Q: What does r2SCAN+rVV10 give for SnBaO<sub>2</sub>Br<sub>2</sub> (P4mm)?
A: The density is 5.670 g/cm³, the mean distance to the nearest neighbour is 2.567 Å, the lattice constant a is 3.878 Å, the lattice constant c is 8.719 Å and the mean distance from the Ba site to its 4 nearest neighbours is 2.676 Å.

Task: estimate the PBEsol result for layered lithium nickel dioxide.
Answer: volume 8 Å³ per atom